First-principles data

* Al2PAs [P-4m2]: PBE elastic modulus C13 53.27 GPa, elastic modulus C33 114.3 GPa, elastic modulus C44 56.62 GPa, Hill-averaged Poisson ratio 0.249, estimated Vickers hardness (empirical correlation) 6.714 GPa, polycrystalline P-wave velocity 6.676 km/s
* Zn2HfGeO6 [R3]: PBE elastic modulus C13 115.2 GPa, elastic modulus C33 260.1 GPa, elastic modulus C44 86.71 GPa, Hill-averaged Poisson ratio 0.291, polycrystalline P-wave velocity 6.478 km/s, transverse wave speed c_T in a polycrystalline solid 3.518 km/s
* B2NP [R3m]: PBE elastic modulus C13 68.03 GPa, elastic modulus C33 597.1 GPa, elastic modulus C44 183.1 GPa, Hill-averaged Poisson ratio 0.160, estimated Vickers hardness (empirical correlation) 28.21 GPa, polycrystalline P-wave velocity 12.17 km/s
* hexagonal close-packed iridium: PBEsol elastic modulus C13 257.8 GPa, elastic modulus C33 668.9 GPa, elastic modulus C44 107.6 GPa
* Zn2SeTe [P3m1]: PBEsol elastic modulus C13 31.95 GPa, elastic modulus C33 110.4 GPa, elastic modulus C44 20.83 GPa, Hill-averaged Poisson ratio 0.304, polycrystalline P-wave velocity 4.007 km/s, transverse wave speed c_T in a polycrystalline solid 2.127 km/s
* Li2Be2CS [P4mm]: PBE+D3(BJ) elastic modulus C13 30.97 GPa, elastic modulus C33 173.8 GPa, elastic modulus C44 44.81 GPa, Hill-averaged Poisson ratio 0.216
* Li2TiWO6 [R3]: PBEsol elastic modulus C13 25.57 GPa, elastic modulus C33 132.4 GPa, elastic modulus C44 25.00 GPa, Hill-averaged Poisson ratio 0.293, polycrystalline P-wave velocity 5.318 km/s, transverse wave speed c_T in a polycrystalline solid 2.878 km/s
* Ga2AlAsSb2 [P3m1]: r²SCAN elastic modulus C13 27.83 GPa, elastic modulus C33 123.9 GPa, elastic modulus C44 33.04 GPa
* In2AlP2As [P3m1]: PBE+D4 elastic modulus C13 37.77 GPa, elastic modulus C33 130.7 GPa, elastic modulus C44 29.10 GPa
* Al3P2As [P3m1]: PBE elastic modulus C13 37.40 GPa, elastic modulus C33 155.4 GPa, elastic modulus C44 40.30 GPa, Hill-averaged Poisson ratio 0.252, estimated Vickers hardness (empirical correlation) 6.892 GPa, polycrystalline P-wave velocity 7.050 km/s
* Li2TaPO6 [R-3]: PBE elastic modulus C13 139.7 GPa, elastic modulus C33 311.4 GPa, elastic modulus C44 151.0 GPa, Hill-averaged Poisson ratio 0.224, polycrystalline P-wave velocity 7.747 km/s, transverse wave speed c_T in a polycrystalline solid 4.618 km/s
* KRbH2 [P4/mmm]: PBEsol elastic modulus C13 -2.74 GPa, elastic modulus C33 54.43 GPa, elastic modulus C44 5.43 GPa, Hill-averaged Poisson ratio 0.210, polycrystalline P-wave velocity 3.492 km/s, transverse wave speed c_T in a polycrystalline solid 2.115 km/s